Calculated properties

GGA-PBEsol predicts that ScInN2 [P4/mmm] (remark: without LO-TO splitting) has a top zone-centre optical mode of 507 cm^-1.
AM05 predicts that ilmenite CoMnO3 has a net spin moment of 0.00 μB per atom. Experiment gives CoMnO3 (R-3) a saturation moment per atom of 0.144 μB (ilmenite, extrapolated to 0 K and infinite field).
LDA predicts that tetragonal Ba2TiSnO6 [P4mm, No. 99] has a cell volume per atom of 13.1 Å³/atom.
GGA-PBEsol predicts that orthorhombic MgZnSiO4 [I212121, No. 24] ([010]–[100] shear strain: +1.5%) has a nearest-neighbor distance averaged over all atoms of 1.738 Å, a shortest bond length from Mg to its first coordination sphere of 1.965 Å and a first-shell Mg bond distance (max.) of 1.975 Å.
CHGNet 0.3.0 (machine-learned potential) gives tetragonal InGa2N3 [I-4m2, No. 119] (remark: without LO-TO splitting) a top zone-centre optical mode of 558 cm^-1.
GGA-PBEsol gives monoclinic TaNbN2 [P2/m, No. 10] an electronic DOS in a window of about ±0.4 eV centered on the Fermi energy of 0.419 states/eV per atom.
PBE+D3(BJ) predicts that trigonal Ga2TeSe [P-3m1, No. 164] (+2.4% (0001) biaxial strain) has a lattice parameter a of 4.028 Å, a unit-cell parameter c of 32.02 Å, a density of 5.109 g/cm^3, a nearest-neighbor distance averaged over all atoms of 2.533 Å, a shortest bond length from Te to its first coordination sphere of 2.663 Å and a first-shell Te bond distance (max.) of 2.666 Å.
LDA gives trigonal Nb2TeSe [P3m1, No. 156] (remark: doubtful: it includes the strain energy of another functional's geometry) an E_f of -0.21 eV/atom.
rSCAN predicts that ScAlO3 [R3c] (remark: doubtful: it includes the strain energy of another functional's geometry) has an E_f of -3.60 eV/atom.
PET-MAD-S 1.6 (machine-learned potential) gives rhombohedral Zn2SeTe [R3m, No. 160] (-1.2% (0001) biaxial strain) a cell volume per atom of 25.2 Å³/atom.
GGA-PBE gives an isolated sheet of WTe2 (tungsten(IV) telluride) a calculated energy gap of 1.04 eV.
MACE-MPA-0 (machine-learned potential) predicts that sphalerite-type cadmium(II) selenide has a Hill-averaged shear modulus GH of 12.49 GPa, an E_Hill of 33.83 GPa, an elastic stiffness constant C11 of 47.66 GPa, an elastic stiffness constant C12 of 34.29 GPa, an elastic stiffness constant C44 of 18.96 GPa and a Poisson's ratio νH in the Hill approximation of 0.354. In the lab, CdSe (F-43m) shows a Young's modulus of 53 GPa (film, on GaSb (211)B substrate, nanoindentation). In the lab, CdSe (P63mc) shows a shear modulus of 15.3 GPa and a Poisson's ratio of 0.37.